Simulation summary

PET-OMat-S (machine-learned potential) gives Al₄AgMn₃ in Pmmm a heat of formation of -0.17 eV per atom. SCAN gives Ca₃AsClBr₂ in P4/mmm a heat of formation of -2.16 eV per atom. LDA gives Sn5Se2I6 in C2/m (remark: doubtful: it includes the strain energy of another functional's geometry) a heat of formation of -0.76 eV per atom. PBEsol gives Pt₅Re₃ in Cmmm a heat of formation of 0.02 eV per atom. r2SCAN+rVV10 gives SnVS₂Se₂ in C2/m a heat of formation of -0.66 eV per atom. HSE06 predicts that Sn₂Zr in P6₄22 (remark: doubtful: it includes the strain energy of another functional's geometry) has a heat of formation of -0.47 eV per atom. r2SCAN+D3(BJ) predicts that W₃TaSe₈ in Pmm2 has a heat of formation of -0.68 eV per atom. optB88-vdW predicts that Ge₅C in Fmmm (remark: doubtful: it includes the strain energy of another functional's geometry) has a heat of formation of 0.59 eV per atom. WC gives HfAg₂SSe₂ in C2/m a heat of formation of -0.69 eV per atom. PBEsol gives WZr₃N₆ in Cmc2₁ a heat of formation of -1.36 eV per atom. RPA@r2SCAN predicts that CuMoTi₂ in Fm3̄m has a heat of formation of -0.06 eV per atom. PBEsol gives AlZr₆Mg in Cmmm (ordered, space group Cmmm) a heat of formation of -0.16 eV per atom. TM gives D022-Ni₃Ti (remark: doubtful: it includes the strain energy of another functional's geometry) a heat of formation of -0.41 eV per atom. In experiments on Ni3Ti (P63/mmc), the formation enthalpy is -140.16 kJ/mol (298 K). MACE-MPA-0 (machine-learned potential) gives InRhFeHf in P4̄2m a heat of formation of -0.41 eV per atom. HSE06 predicts that NaBaHgBi in F-43m has a heat of formation of -0.70 eV per atom. PBEsol gives GaOs₆Mn in P6̄m2 a heat of formation of 0.17 eV per atom. N12 predicts that PtCoNi in P3m1 has a heat of formation of 0.06 eV per atom. rVV10 predicts that C₄H₅NO₄Te in P1̄ has a heat of formation of -0.38 eV per atom. BLYP predicts that stannite Cu2CdGeSe4 in I-42m (remark: doubtful: it includes the strain energy of another functional's geometry) has a heat of formation of -0.34 eV per atom. AM05 predicts that AlLu₄Mg₃ in P4/mmm has a heat of formation of -0.12 eV per atom. SevenNet-0 (machine-learned potential) predicts that RuNiCo₂Mo₄ in Pmm2 has a heat of formation of -0.03 eV per atom. SCAN+rVV10 gives AlKTe₂ in I4/mcm a heat of formation of -0.90 eV per atom. r2SCAN predicts that InLaSrO₄ in I4mm has a heat of formation of -2.77 eV per atom. SevenNet-0 (machine-learned potential) predicts that MgBaAsO₄F in C2/c has a heat of formation of -2.48 eV per atom.